DFT results

| Compound | Space group | Case | Method | Remark | Result |
|---|---|---|---|---|---|
| silicon (100) surface, initially bare with p(2×2) buckled dimers, with 6.8 × 10¹⁴ S atoms/cm² adsorbed | - | 1.18 nm² slab cell | r²SCAN+rVV10 | a rebuilt layer, which a real surface needn't reach; this method missed its lab check on level shifts | vacuum-level shift ΔE_vac from the unmodified surface, with the slab-interior potential as reference 0.58 eV |
| hydroxylated (0001) surface of wurtzite ZnO with 5.6 bridging OH groups per nm² | - | N atom (bonded to 3 Si, and to Zn of the surface) of intact adsorbed trisilylamine, adsorbed at an areal density of 0.92/nm² | r²SCAN ΔSCF on r²SCAN+rVV10 geometries | not checked against measurements; the slab has an unscreened polarization field; at best metastable, as a reacted form is lower; a bond of the surface opens | shift in N 1s core ionisation energy relative to nitrogen attached to 3 Si in SiH3(NSi2H6) gas -2.78 eV; N 1s binding-energy shift excluding final-state relaxation, relative to N coordinated to 3 Si in gaseous SiH3(NSi2H6) -1.15 eV; screening contribution to the N 1s binding energy shift with respect to N bound to 3 Si atoms in gaseous SiH3(NSi2H6) -1.63 eV |
| NaCl-type MgO–ZnO superlattice with (001) orientation | - | layers alternately 2 and 1 cation planes thick, unstressed cell, SG I4/mmm | r²SCAN+rVV10 | not checked against measurements | effective number of neighbours coordinating zinc 6; maximum Zn displacement from the ideal position 0.00 Å; maximum O displacement from the ideal position 0.02 Å |
| tetragonal dititanium nitride | #136 | bound Br–vacancy pair, with the vacancy on the N site,, Br in 6-fold Ti coordination | PBEsol on rescaled r²SCAN geometries | not checked against measurements | interstitial Br–vacancy binding energy without zero-point correction (positive = attractive) 1.96 eV; Br–vacancy binding energy (relative to interstitial Br, positive for attraction, with r2SCAN ZPE correction) 1.96 eV |
| CoAl | Pm-3m | under a constant hydrostatic pressure of 8 GPa, in tension along [111], other stresses relaxed, stress and strain counted from the hydrostatic state | DFT (PBEsol) | not checked against measurements | tensile σ_ideal (first true-stress peak) 34.9 GPa; engineering strain at the peak of the tensile stress–strain curve 25 % |
| otherwise hydrogen-terminated 4H-SiC(11-20) surface | - | reaction CH3* + H* → CH2* + H2(g) (elimination from an adsorbed fragment; the group's H leaves with the other site's H) at two bonded surface atoms (Si-CH3 and C-H), A_cell = 1.07 nm² | r²SCAN+rVV10 | its k-points omit Γ, so the gap may be too wide; the path's product lies well above the lowest | E_HOMO − E_vac of the slab after the reaction step with any gaseous product removed -5.43 eV; slab LUMO energy relative to vacuum after the reaction step (any gaseous product removed) -3.64 eV |
| AsGaIn≡As• centre near the interface of Al2O3 on As-terminated In0.5Ga0.5As(001) | - | 1.3 Å into the In0.5Ga0.5As from interface 1, the upper As-terminated (001) face of In0.5Ga0.5As against Al2O3, total charge 0, reaction: among the atoms of As-H + HCl, a step that breaks As-H and As-H and forms H-H | r²SCAN+rVV10 | one path at one site in one model; not checked against measurements | initial-state energy relative to the isolated neutral passivated site and gas-phase HCl -1.14 eV; EFS relative to isolated neutral passivated site + HCl(g) -0.38 eV |
| N(CH3)2-precovered (3.9 nm⁻²), Si-terminated NbSi2(10-12) with adsorbed SiH2I2 | - | slab cell with a surface area of 1.53 nm² | rev-vdW-DF2 | this method missed its lab check on clean surfaces; an adsorbed state may be short-lived; it may split as it lands; an adsorbate has partly split; it binds differently on the clean surface | weakening of adsorption relative to the clean surface (positive if weaker) 1.18 eV |
| gas-phase dissociative ionization e⁻ + W(CO)5(thf) → W(CO)4(thf) + CO⁺ + 2 e⁻ | - | thf: tetrahydrofuran | r²SCAN-D4//ωB97X-D3(BJ) | not checked against measurements | thermochemical threshold at 0 K 15.64 eV |
| a-In-Zn-O (cation ratio In:Zn = 1:2) | - | Zn atom (bonded to 4 O; 3.40 Å from the defect) at interstitial H (charge -1; as H on metal; nearest metals In at 1.9 Å, Zn at 2.0 Å, In at 2.2 Å, In at 3.2 Å and In at 3.2 Å) | DFT (r2SCAN) | not checked against measurements; a learned potential made the glass; usually not the lowest form at this charge; without the cell's charged background, about 0.2 eV higher per unit of positive charge; with the core hole its sign may differ | initial-state ΔBE(Zn 1s) vs. the Zn mean in the defect-free film -0.13 eV; initial-state Zn 1s core-level binding energy shift relative to the same atom in the defect-free structure 0.01 eV |
| aluminum nitride | - | complex formed by a vacancy on the Al sublattice and a S substitutional on N (VAl–SN), charge 0, spin 1, about Cs symmetry, nucleus: N with 4 Al at 1.89 to 1.90 Å, 2.9 Å from the atom with the most spin, mean of 2 alike, the higher in isotropic coupling's size of 2 such | hybrid DFT (HSE06) | - | p-projected spin magnetization within the atom's PAW sphere 0.028 electrons |
| alpha-quartz silica | #154 | complex formed by a Mg substitutional on Si and a Mg substitutional on Si (MgSi–MgSi), charge -1, spin 1/2, about C1 symmetry, nucleus: Mg with 4 O at 1.84 to 2.20 Å, part of the defect, 4.64 Å from the atom with the most spin | r²SCAN on HSE06 geometries | - | e²qQ/h for ²⁵Mg 13.3 MHz; net unpaired spin inside the atomic Voronoi polyhedron 0.000 electrons |
| otherwise bare GaSb(110) | - | reaction Al(CH3)2* → AlCH3* + CH3* (decomposition of an adsorbed fragment; the group's CH3 moves to a surface Ga atom that is bonded to its site, and its Al atom bonds to a surface Ga atom that is bonded to its site) at two bonded surface atoms (Ga-CH3 and Sb-Al(CH3)2), in-plane supercell area 1.58 nm² | HSE06-D3(BJ)//r²SCAN+rVV10 | not checked against measurements; the surface rearranged as it relaxed | energy of reaction 0.47 eV; ΔEr (product at best site found) 0.29 eV |
| HfF4(100) | - | ligand transfer F* + TiCl4 → Cl* + TiFCl3, which hands Cl to a top Hf atom (originally bonded to 6 F; already with 2 Cl in place of as many F), 1.52 nm² cell | r²SCAN+rVV10 | other bonds change too; the saddle may be that of another motion | net Bader charge on the reacting Hf atom at the saddle point 2.75 e; net Bader charge on the reacting F atom at the saddle point -0.75 e; net Bader charge on the reacting Ti atom at the saddle point 2.09 e; net Bader charge on the reacting Cl atom at the saddle point -0.61 e |
| the reaction N2O* → N2* + O* on Mo(110) precovered with 10.7 O per nm² | - | 1.12 nm² cell | harmonic transition-state theory on rev-vdW-DF2 | this method missed its lab check on clean surfaces' barriers; the layer has a lower arrangement that the search missed; the layer rearranges into a higher form than its reference, and a lower one may exist | lg(k_rev/s⁻¹) at 300 °C, site-normalised, unit coverages -15.7; log10 of the reactive uptake coefficient at 300 °C, excluding site blocking by the layer 0.0 |
| oxygen interstitial close to the amorphous SiO2/amorphous InGaZnO4 interface | - | amorphous InGaZnO4 layer, 3.7 Å away from interface 1, bonded to 1 oxygen when the charge is +2, and to 2 gallium and 1 indium when it is -2 | DFT (r2SCAN) | one site in one model; a metastable level in HSE06; the glass itself may hold the carrier; includes a wider rearrangement of the stack; not converged with the cell's size; its depth differs with its charge; the same calculation in HSE06 missed its lab check | E(-1/-2) − EV, with EV of amorphous InGaZnO4 0.87 eV |
| antipolar orthorhombic (Pbca) Hf0.5Zr0.5O2 with Y on 12.5% of the cation sites and compensating vacancies on 3.12% of the O sites | - | clamped to the polar phase's (001) plane at +2% biaxial strain, in its own lowest orientation, one quasi-random Hf14Zr14Y4O62 cell | r²SCAN+rVV10 | - | average QTAIM atomic charge of Y 2.25 e; average QTAIM atomic charge of Hf 2.72 e; average QTAIM atomic charge of Zr 2.68 e; average QTAIM atomic charge of O -1.36 e |
| SF6 on the bare palladium (111) surface | - | non-dissociative adsorption, θ = 0.95 nm⁻² | r²SCAN+rVV10 | - | minimum nonbonded F(ads)···Pd(surf) distance 2.97 Å; largest adsorption-induced change in S-F bond length 0.006 Å |
| adsorbed CH3CH2CH on the Al/Cu-terminated (001) facet of the η2 phase of CuAl (lattice parameters a > c > b) | - | - | RPBE//rev-vdW-DF2 | the same calculation in rev-vdW-DF2 missed its lab check | formation energy referenced to gas-phase CH4 and H2 2.75 eV |
| amorphous In-Ga-Zn-O (In:Ga:Zn = 1:3:6) | - | Ga atom (bonded to 4 O; 3.78 Å from the defect) at an O vacancy with one H 2.9 Å away (charge -1; as H on metal; the missing O was bonded to 1 Ga and 2 Zn; the metals nearest to the vacant site are Ga at 1.5 Å, Zn at 1.7 Å, Zn at 1.8 Å, Zn at 2.7 Å and Ga at 3.3 Å) | HSE06 on r²SCAN geometries | such values missed their lab check; a learned potential made the glass; metals trap two of the electrons, and in HSE06 such forms are almost never as stable as charge +1 | ⁷¹Ga NMR quadrupolar coupling parameter C_Q -8.1 MHz |
| trigonal ditungsten carbide | #162 | Na diffusion via vacancies, W sublattice, paired with V_W, rich limits at the elemental references or the onset of spontaneous vacancy formation, other compounds not considered | optB86b-vdW on r²SCAN geometries | the same calculation in r2SCAN missed its lab check; diffusion in real samples may be far faster | diffusion activation energy at the equilibrium vacancy concentration under W-rich conditions 4.81 eV; diffusion activation energy at the equilibrium vacancy concentration under C-rich conditions 4.73 eV |
| bare (001) surface of C54-TiSi2 | - | reacted SiBr4 (split into Br2Si (on Si and Ti) and 2 × Br (on Ti)), adsorbed at an areal density of 0.64/nm² | r²SCAN on r²SCAN+rVV10 geometries | the thin slab distorts; the surface is metastable, as it has a lower form; other products may be lower | Φ (with adsorbate) 4.53 eV |
| amorphous In-Ga-Zn-O (In:Ga:Zn = 2:3:1) | - | O atom (bonded to 2 In and 1 Ga; 2.51 Å from the defect) at an O vacancy (charge +2; the missing O was bonded to 3 In and 1 Ga; nearest metals In at 2.4 Å, In at 2.4 Å, In at 2.5 Å, Ga at 2.6 Å and Ga at 2.6 Å) | LAK on r²SCAN geometries | such values missed their lab check; a learned potential made the glass; includes a lasting rearrangement of the glass | ¹⁷O quadrupolar coupling constant C_Q 4.52 MHz |
| a-Ga-Zn-O (cation ratio Ga:Zn = 1:1) | - | O atom (neighbours Ga at 1.84 Å (which has 4 O), Zn at 1.87 Å (3 O), Zn at 1.91 Å (4 O); 3.13 Å from the defect) at an O vacancy holding one H (charge +1; as H on metal; the missing O was bonded to 1 Ga and 2 Zn; nearest metals Ga at 1.7 Å, Zn at 2.0 Å, Zn at 2.2 Å, Zn at 2.9 Å and Zn at 3.8 Å) | HSE06 ΔSCF on r²SCAN geometries | not checked against measurements; a learned potential made the glass; without the cell's charged background, about 0.2 eV higher per unit of positive charge | O 1s core-level shift (CLS) from the mean O binding energy in the pristine film -0.57 eV |
| unsupported (100) nanosheet comprising 6 cationic layers of orthorhombic Pbcn-Hf0.5Zr0.5O2 | - | orientation given in the axes of a 4.9 × 5.7 × 5.2 Å cell, Hf planes alternating with Zr planes, 1 HF per surface, in-plane cell area 30 Å² | one-shot HSE06 on r²SCAN+rVV10 orbitals and geometries | this method missed its lab check; sensitive to the arrangement of H; the k-mesh can miss a band edge | mean bulk-based ionization potential (IP) of the top and bottom surfaces 9.00 eV |
| a-InGaZnO (In:Ga:Zn = 2:2:1) with one O atom replaced by F | - | avg. over sites | r²SCAN + transition-state theory | a learned potential made the glass; not checked against measurements; a lower hop is often missed; one hop doesn't show how mobile it is | decimal logarithm of the per-second rate for F hopping to another site over the lowest barrier, charge +1, at 100 °C -8.6; decimal logarithm of the per-second rate for F hopping to another site over the lowest barrier, charge +1, at 250 °C -2.3; decimal logarithm of the per-second rate for F hopping to another site over the lowest barrier, charge +1, at 400 °C 1.1 |
| complexation equilibrium [Ba(H2O)9]²⁺ + H3SiO4⁻ ⇌ [Ba(H3SiO4)(H2O)8]⁺ + H2O in water | - | ligand, in any protonation state: silicate | LC-ωPBE-D3(BJ)/SMD//B3LYP-D4 with no outer waters | the same calculation in ωB97M-V/SMD missed its lab check; the method's mean absolute error on like measurements is 10.4 log units | log10 of the stability constant at 25 °C 3.7 |
| amorphous In-Ga-Zn-O (In:Ga:Zn = 1:1:2) | - | O atom (neighbours Ga at 1.84 Å (which has 4 O), Zn at 1.95 Å (4 O), In at 2.04 Å (5 O); 2.58 Å from the defect) at interstitial H (charge -1; as H on metal; nearest metals Zn at 1.7 Å, Ga at 1.7 Å, Zn at 2.6 Å, Ga at 3.2 Å and In at 3.3 Å) | r²SCAN ΔSCF | not checked against measurements; a learned potential made the glass; usually not the lowest form at this charge; includes a lasting rearrangement of the glass; without the cell's charged background, about 0.2 eV higher per unit of positive charge | O 1s core-level shift (CLS) from the mean O binding energy in the pristine film -0.83 eV |
| tetragonal (P42/nmc) ZrO2 with Al on 12.5% of the cation sites and compensating vacancies on 3.12% of the O sites | - | clamped to the polar phase's (001) plane at -2% biaxial strain, in its own lowest orientation, one quasi-random Zr28Al4O62 cell | HSE06 on r²SCAN+rVV10 geometries | not checked against measurements; the tetragonal cell is distorted, and is tetragonal only on average | calculated band gap (counting any defect levels) 5.3 eV |
| Zn(C2H5)2* dissociation to Zn(C2H5)* + C2H5* on C2H5-precovered Rh(111) (5.0 C2H5 nm⁻²) | - | slab cell with a surface area of 1.01 nm² | harmonic transition-state theory on r²SCAN+rVV10//rev-vdW-DF2 | the same calculation in rev-vdW-DF2 missed its lab check on clean surfaces' barriers; the saddle has no imaginary mode on a rigid slab; getting through the layer probably has a higher barrier; the saddle is mainly another motion than the bond's breaking; the slab's lower magnetic state isn't used; may be too fast, as any rise to the separated fragments isn't counted | log10 of the reactive uptake coefficient at 300 °C, excluding site blocking by the layer 0.0 |
| gaseous Cr(CO)4(NH3)⁻ | - | anion of: amminetetracarbonylchromium | ωB97M-V//ωB97X-D3(BJ) | - | multiplicity of the electronic ground state 2 |
| asymmetric-dimer Si0.5Ge0.5(100)-p(2×2) dosed from the pristine state to 1.6 adsorbed Cl per nm² | - | 1.23 nm² slab cell | r²SCAN+rVV10 | one random arrangement of the alloy; this method missed its lab check on level shifts | vacuum-level shift ΔE_vac from the unmodified surface, with the slab-interior potential as reference 0.35 eV |